Calculated properties

Crystal & Symmetry & System & Method & Remark & Result \\
\hline
YAl3N4 & Cm & Mo on Y's site, an ordered alloy, with the pure elements as reservoirs & DFT-HSE06 & a hybrid suits this metal reservoir poorly; not checked against measurements & defect formation energy of the -1 charge state for E$_{F}$ at the valence band edge 6.89 eV \\
bixbyite dysprosia & - & As$_{O}$ center, dopant-favourable growth limit, (Δμ_As, Δμ_O) = (0, -3.94) eV with respect to the elements & r²SCAN with HSE06 band edges & an unsure finite-size correction; the guest's 4f shell is frozen; not checked against measurements & defect formation energy of the +5 charge state for E$_{F}$ at the valence band edge -7.14 eV; defect formation energy of the +4 charge state for E$_{F}$ at the valence band edge -4.94 eV; defect formation energy of the +3 charge state for E$_{F}$ at the valence band edge -3.49 eV \\
zinc-blende GeSi & F-43m & W$_{i}$ center, under the most favourable growth conditions for the dopant, Δμ_W = -0.93 eV relative to the elemental phase & r²SCAN with HSE06 band edges & a lower state may be missing; the defect may not keep this charge in a larger cell; not checked against measurements & defect formation energy of the +2 charge state for E$_{F}$ at the valence band edge 4.79 eV; defect formation energy of the -1 charge state for E$_{F}$ at the valence band edge 6.25 eV \\
cuprite copper(I) oxide & - & Y$_{Cu}$ center, dopant-favourable growth limit, (Δμ_Y, Δμ_Cu) = (-7.33, 0) eV with respect to the elements & r²SCAN with HSE06 band edges & not converged with the cell's size; not checked against measurements & defect formation energy of the +2 charge state for E$_{F}$ at the valence band edge 1.97 eV; formation energy ΔE$_{f}$ with the Fermi level at the center of the bandgap 4.00 eV \\
trigonal tellurium & - & Si$_{i}$ center, under the most favourable growth conditions for the dopant, Δμ_Si = -0.24 eV relative to the elemental phase & r²SCAN+rVV10 with HSE06 band edges & an unsure finite-size correction; a lower state may be missing; not checked against measurements & defect formation energy of the +2 charge state for E$_{F}$ at the valence band edge 1.63 eV; defect formation energy of the +1 charge state for E$_{F}$ at the valence band edge 1.87 eV; defect formation energy of the 0 charge state for E$_{F}$ at the valence band edge 2.15 eV; defect formation energy of the -2 charge state for E$_{F}$ at the valence band edge 3.38 eV; formation energy ΔE$_{f}$ with the Fermi level at the center of the bandgap 2.15 eV \\
ZrO2 & P42/nmc & Gd on Zr's site, in the growth that favours it most, with chemical potentials relative to the elements of -7.97 eV for Gd and -8.96 eV for Zr & r²SCAN with HSE06 band edges & the guest's 4f shell is frozen; not checked against measurements & defect formation energy of the -1 charge state for E$_{F}$ at the valence band edge 2.85 eV; formation energy ΔE$_{f}$ with the Fermi level at the center of the bandgap 0.00 eV \\
diamond cubic silicon & - & Mo$_{Si}$ center, dopant-favourable growth limit, (Δμ_Mo, Δμ_Si) = (-1.41, 0) eV with respect to the elements & r²SCAN with HSE06 band edges & a lower state may be missing; not checked against measurements & defect formation energy of the +1 charge state for E$_{F}$ at the valence band edge 4.62 eV \\
monoclinic HfO2 & P21/c & interstitial Ti, with the pure elements as reservoirs & DFT-HSE06 & a lower state may be missing; a hybrid suits this metal reservoir poorly; not checked against measurements & defect formation energy of the 0 charge state for E$_{F}$ at the valence band edge 3.91 eV; defect formation energy of the -1 charge state for E$_{F}$ at the valence band edge 9.03 eV; defect formation energy of the -2 charge state for E$_{F}$ at the valence band edge 14.53 eV \\
argutite (germania) & - & Si$_{i}$ center, under the most favourable growth conditions for the dopant, Δμ_Si = -3.61 eV relative to the elemental phase & r²SCAN with HSE06 band edges + a hydrogenic model with r²SCAN's band mass & a lower state may be missing; not checked against measurements & defect formation energy of the +1 charge state for E$_{F}$ at the valence band edge 4.01 eV; defect formation energy of the 0 charge state for E$_{F}$ at the valence band edge 7.75 eV \\
In$_{3}$AlAs$_{4}$ & P-43m & W$_{i}$ center, chemically ordered alloy, growth conditions giving the lowest formation energy, Δμ(W) = 0 eV with respect to elemental W & r²SCAN+rVV10 with HSE06 band edges & a lower state may be missing; an unsure finite-size correction; not checked against measurements & defect formation energy of the +4 charge state for E$_{F}$ at the valence band edge 3.43 eV \\
Si$_{2}$ON$_{2}$ (disilicon dinitride oxide) & Cmc2$_{1}$ & Pt$_{Si}$ center, dopant-favourable growth limit, (Δμ_Pt, Δμ_Si) = (-0.31, -1.69) eV with respect to the elements & r²SCAN with HSE06 band edges & not converged with the cell's size; an unsure finite-size correction; not checked against measurements & defect formation energy of the -3 charge state for E$_{F}$ at the valence band edge 19.28 eV; defect formation energy of the -4 charge state for E$_{F}$ at the valence band edge 24.99 eV \\
ferroelectric LN & R3c & Ru$_{Nb}$ center, μ$_{i}$ = μ$_{i}$(pure element) for every species & DFT-HSE06 & a hybrid suits this metal reservoir poorly; not checked against measurements & defect formation energy of the -1 charge state for E$_{F}$ at the valence band edge 9.96 eV; defect formation energy of the -2 charge state for E$_{F}$ at the valence band edge 13.37 eV; defect formation energy of the -3 charge state for E$_{F}$ at the valence band edge 17.43 eV \\